Calculated properties

Compound, Symmetry, System, Theory, Remark, Result
FeAgRb2F6, "Fm-3m, no. 225", "Hg incorporated on the Ag sublattice (HgAg), site fraction 1/4", HSE06 hybrid DFT, not the ground state, theoretical E_gap (HOMO-LUMO) 1.020 eV; highest spin moment of any atom 4.324 μB
ordered Pb2SnS1.5Se1.5, "Cm, no. 8", -, DFT-LDA, -, theoretical E_gap (HOMO-LUMO) 0.148 eV; theoretical widest band gap in the vicinity of the Fermi level 0.214 eV